Calculated properties

According to r2SCAN ΔSCF on r2SCAN+rVV10 geometries, a surface O atom (bonded to H and Si, and to Al of the adsorbate; donating an H bond to O; 0.1 Å below the adsorbate-free surface's top heavy atom) beside intact adsorbed AlEt2Cl on (101) face of alpha-cristobalite SiO2 carrying 4.9 hydroxyls per square nanometre as single silanols (adsorbed at a surface density of 0.61 × 10¹⁴ per cm²) (remark: its lab check passed, but had no case like this) has an O 1s core-level binding energy (CLBE, from the surface's pre-adsorption vacuum level, aligned to one measured peak) of 539.56 eV, an oxygen 1s core-electron binding energy shift (ΔCEBE) from the same level in the substrate of 1.59 eV, an O 1s initial-state shift vs. the substrate line of 1.43 eV and a final-state (screening) contribution to the O 1s binding energy shift from the substrate line of 0.16 eV. At the RPBE//rev-vdW-DF2 level, the elementary step MoF5* → MoF4* + F* on the Si-terminated (110) surface of Mo3Si at a preadsorbed Si coverage of 17.7 nm⁻² (lateral cell area: 1.35 nm²) (remark: the barrier may be too high, as the path starts above the reactants' lowest state; the surface itself rearranges; the search may have missed a lower arrangement of the layer; the barrier may be too low, as DFT didn't follow the whole path) shows an apparent activation energy relative to the gas-phase reactant of -0.43 eV and a transition-state destabilisation relative to the clean surface, both energies referenced to the gas (positive = less stable) of 0.94 eV. According to DD-PBE0, one added water molecule (whole or as two hydroxyls) in amorphous In-Ga oxide (In:Ga = 1:5) (remark: a learned potential made the glass; not checked against measurements, and a related check on crystals missed) has a standard deviation over sites beside voids of the energy as two hydroxyls minus that as the intact molecule of 0.26 eV. According to HSE06 ΔSCF on r2SCAN+rVV10 geometries, an Al atom (in C4H10Al; bonded to 2 C, and to 2 N of the surface) of reacted AlEt3 (split into C4H10Al (on Al and N) and C2H5 (on Al)) on bare AlN(10-10) (coverage 1.08 per nm²) (remark: its lab check passed, but had no case like this; other products may be lower) has an aluminum 2p3/2 core-electron binding energy shift (ΔCEBE) from the same level in the substrate of 0.98 eV. According to LAK on r2SCAN geometries, an O atom (bonded to 1 In, 1 Ga and 2 Zn; 3.07 Å from the defect) at an O vacancy holding one H (charge -1; as H on metal; the missing O was bonded to 1 Ga and 2 Zn; nearest metals Ga at 1.8 Å, Zn at 1.9 Å, Zn at 2.5 Å, Ga at 2.9 Å and Zn at 3.4 Å) in amorphous phase of In-Ga-Zn-O with 1:3:6 cation stoichiometry (remark: such values missed their lab check; a learned potential made the glass; it may ionize in a larger cell; metals trap two of the electrons, and in HSE06 such forms are almost never as stable as charge +1) has a ¹⁷O quadrupolar coupling constant C_Q of -1.63 MHz. At the RPBE at r2SCAN's lattice level, C on Si's site next to Ga on Si's site in 4H-SiC (P63mc) (4H polytype, charge 0, Cs symmetry, local vibrational mode: the highest of 3, mostly of atoms other than the defect's C, in a phonon gap) (remark: its lab check passed, but had no case like this) shows a harmonic frequency ω of 713 1/cm. According to B2GP-PLYP-D3(BJ)//ωB97X-D3(BJ), the gas-phase dissociative electron attachment e⁻ + TeMe(OtBu) → TeMe + OtBu⁻ (remark: not checked against measurements) has a thermochemical threshold E_th(0 K) of 0.42 eV. At the transition-state theory on RPBE with r2SCAN+rVV10's prefactor level, a single S adatom on the Ta(100) surface (remark: the same calculation in r2SCAN+rVV10 missed its lab check on barriers) shows a k_hop per path along the easiest direction (T = 25 °C) of 2e-07 s⁻¹, a k_hop per path along the easiest direction (T = 100 °C) of 0.0017 s⁻¹, a k_hop per path along the easiest direction (T = 250 °C) of 51 s⁻¹ and a k_hop per path along the easiest direction (T = 400 °C) of 15000 s⁻¹.